Calculated properties

The (11-20) surface of Al2CS [R3m] (6.9 Å film) was studied in PBE, where its ionization energy equals 4.8 eV. Ga2B2SbP3 [No. 42] was studied in PET-OMat-S (machine-learned potential), where its bulk modulus equals 95 GPa. Rb2PdAgF6 [I4/mmm] was studied in PBEsol, where its bulk modulus equals 53 GPa. SnRb2F6 [No. 164] was studied in PBE0@PBE, where its calculated smallest direct gap equals 8.282 eV. Pb substituting for Bi in monoclinic BiSbO4 [C2/c] (25% Pb) was studied in LDA, where its net spin moment of the cell equals 0.975 μB and its largest spin moment on one atom equals 0.186 μB. A neutral O vacancy (site 1 of 6) in WMoO6 [Pm] (32-atom cell, from the pure elements) was studied in rVV10, where its defect formation energy equals 2.9 eV. Within LDA, neutral V(Te) (site 1 of 2) in ordered In0.75Ga0.25Te0.5Se0.5 [No. 156] (relative to the pure elements, supercell of 32 atoms) (remark: doubtful: it includes the strain energy of another functional's geometry) is found to have a defect formation energy of 1.9 eV. Neutral Hf(Zr) in ZrHf2S6 [No. 148] (simulation box of 36 atoms) was studied in PBE, where its calculated widest gap near the Fermi level equals 0.736 eV and its calculated gap between filled and empty levels equals 0.736 eV.